Computed values

At the r2SCAN meta-GGA level, SrAcAlO4 (space group C2/m) shows a net magnetic moment of 0.0 μB per atom.